Computed values

compound	space group	functional	magnetic moment [μB per atom]	lab value
Rb2NaMnCl6	I4/m	r²SCAN+U	0.40	-
LiNi₄O₈	Cm	r2SCAN meta-GGA	0.00	-
KBF₂(OH)₂	Fdd2	r²SCAN+rVV10	0.00	-
Ba₄Zn₂Ta₂O₁₁	I4/mmm	r2SCAN meta-GGA	0.00	-
orthorhombic rhenium dioxide	-	DFT (PBEsol)	0.00	-
RbTiCuAs₂	I-4m2	r2SCAN meta-GGA	0.00	-
Hf₂MnFe₄Ir	Fd-3m	r2SCAN meta-GGA	1.49	-
KPbSb	P63/mmc	r2SCAN meta-GGA	0.00	-
WP2	C2/m	DFT (PBE)	0.00	-
NbGeSb	P4/nmm	r2SCAN meta-GGA	0.00	-
Pd₃Bi	Pmmn	r2SCAN meta-GGA	0.00	-
potassium hexaboride (KB₆)	Pm-3m	r2SCAN meta-GGA	0.00	-
TlScMo2O8	P-3m1	r²SCANh	0.00	-
TcMnAs	P4/nmm	r2SCAN meta-GGA	0.00	-
inverse spinel nickel manganite	Imma	r²SCAN+U	0.86	NiMn2O4 (Fd-3m): saturation moment per atom 0.0943 μB (cation distribution parameter y = 0.80)
RbAgHfTe₃	P2₁/m	DFT (PBE)	0.00	-
CsCuWSe4	I-4	DFT (PBE)	0.00	-
double perovskite LiLa₂ReO₆	-	DFT (PBE)	0.00	-
Cu₂Ni₃O₅	C2/m	PBE+U	0.00	-
CrReMn₂H₂	C2/m	DFT (PBE)	0.00	-
CrVO₃F	P2₁	r²SCAN+U	0.67	-
Sr2TeO5	C2/m	DFT (PBE)	0.00	-
Mg₃PCl₃	Pm-3m	r2SCAN meta-GGA	0.00	-
ZrZn₂Al₂	Cmmm	r2SCAN meta-GGA	0.00	-
Li₂MnNi₄Ga₃	R3m	r2SCAN meta-GGA	0.48	-
Pt₃Bi	Pm-3m	r2SCAN meta-GGA	0.00	-
Rb₂NbHO₃	I4mm	r2SCAN meta-GGA	0.00	-
Ca₂Cu₂In	P4/mbm	r2SCAN meta-GGA	0.00	-
HSi2O3Br	R3	rev-vdW-DF2	0.00	-
RbKNaSb	P-3m1	HSEsol	0.00	-
Ti₂NbPb	P4₂/mmc	r2SCAN meta-GGA	0.53	-
Li2BaSnSe4	I-42m	r2SCAN meta-GGA	0.00	-